Simulation summary

compound, space group, method, density [g/cm³], energy above competing phases [meV/atom], cohesive energy [eV/atom], states at Fermi level [per eV per atom]
orthorhombic VTa3, #58, r²SCAN, 14.31, 47, 7.14, 0.74